With PBEsol, we obtain for the (11-20) surface of AlBN2 (P3m1) (5.7 Å film) an IP of 5.1 eV. With r2SCAN+D3(BJ), we obtain for a neutral Vac_Sn center in S4 Sn1 Ta1 (P3̄m1, trigonal) (24 atoms/cell) a density of states within about 0.4 eV of the Fermi energy of 0.630 states/eV per atom. With r2SCAN, we obtain for a neutral Al-on-Cl antisite in a sheet of AlCl3 (32-atom cell) (remark: doubtful) an IP of 5.2 eV. Calculations on an In_Si center (site 5 of 5) in ordered Ge₀.₃₇₅Si₀.₆₂₅ (P1, triclinic) (site fraction 1/20) with vdW-DF (remark: doubtful: it includes the strain energy of another functional's geometry) yield a substitution energy of 1.4 eV. Calculations on the (010) surface plane of As2 Cd1 Rb1 Y1 (Cmc2₁, orthorhombic) (22.5-Å-thick slab) with PBE yield an IP of 3.4 eV. With r2SCAN, we obtain for C2 N3 Nb5 (Cm, monoclinic) a density of states within about 0.4 eV of the Fermi energy of 0.430 states/eV per atom. With SevenNet-l3i5+D3(BJ) (machine-learned potential), we obtain for the (100) surface of BaScO2I (Cmcm) (6.0 Å film) a surface energy σ of 0.9 J/m2. With PBE, we obtain for the (112̄0) surface plane of Al2 Ga1 N1 P2 (P3m1, trigonal) (5.5-Å-thick slab) an electron affinity χ of 4.6 eV. Calculations on the (101̄0) surface plane of ordered Hf₀.₅Zr₀.₅C (R3̄m, rhombohedral) (4.7-Å-thick slab) with PBEsol yield a surface energy σ of 4.2 J/m2. Calculations on a neutral Hᵢ center in Ge1 Hf1 O8 Sn1 Zr1 (I4̄, tetragonal) (relative to the pure elements, supercell of 24 atoms) with PBEsol yield a formation energy E_f of 2.7 eV. With PBE+D3, we obtain for the (112̄0) surface plane of As1 Ga1 I1 Li1 (R3m, rhombohedral) (12.4-Å-thick slab) (remark: doubtful: it includes the strain energy of another functional's geometry) a surface energy σ of 0.5 J/m2. Calculations on the (010) surface plane of marcasite FeTe₂ (Pnnm, orthorhombic) (6.2-Å-thick slab) with PBEsol yield a mean nearest-neighbor separation of 2.511 Å, a distance between the top and bottom atomic planes of the slab of 5.210 Å and a shortest interatomic distance of 2.498 Å. With r2SCAN, we obtain for the (100) surface plane of Al1 As1 Ga2 Sb2 (Imm2, orthorhombic) (4.3-Å-thick slab) an IP of 5.1 eV. Calculations on Hf1 S5 Se1 Sn2 (Cm, monoclinic) with r2SCAN+D3(BJ) yield a lattice constant a of 13.47 Å, a b of 3.667 Å, a cell length c of 8.901 Å, a volumetric mass density of 5.139 g/cm3, a mean nearest-neighbor separation of 2.560 Å and an angle β between the conventional lattice vectors a and c of 105.7 degrees. Calculations on a Cl_O center (site 1 of 2) in Ca1 Mo2 O8 Pb1 (I4̄, tetragonal) (6.25% Cl substitution) with r2SCAN yield a calculated largest energy gap near the Fermi level of 1.859 eV and a calculated highest occupied to lowest unoccupied eigenvalue gap of 0.916 eV. With HSE06@PBE, we obtain for a (001) film of ZrGeO4 (about 11 Å thick, with S for the outermost O) an IP of 6.7 eV.